DFT results

r2SCAN meta-GGA predicts that NiTi4V7O28 (R3, no. 146) has an elastic shear modulus of 35 GPa and a Young's modulus (Y) of 88 GPa. r²SCAN+rVV10 predicts that skutterudite BaPt4Ge12 has an elastic shear modulus of 18 GPa and a Young's modulus (Y) of 51 GPa. r²SCAN+rVV10 gives Li5SbO5 (C2/m, no. 12) an elastic shear modulus of 39 GPa and a Young's modulus (Y) of 100 GPa. GGA-PBEsol predicts that Ca5Ga2N4 (Cmce, no. 64) has an elastic shear modulus of 50 GPa and a Young's modulus (Y) of 123 GPa. r2SCAN meta-GGA gives Zr3Ir (I-42m) an elastic shear modulus of 28 GPa and a Young's modulus (Y) of 78 GPa. r2SCAN meta-GGA gives Fe3Co4Ge (P4/mmm, no. 123) an elastic shear modulus of 111 GPa and a Young's modulus (Y) of 281 GPa. r2SCAN meta-GGA predicts that Zr4RhGa (I422) has an elastic shear modulus of 38 GPa and a Young's modulus (Y) of 104 GPa. r2SCAN meta-GGA predicts that Cu2HgSiSe3S (Cm, no. 8) has an elastic shear modulus of 27 GPa and a Young's modulus (Y) of 71 GPa.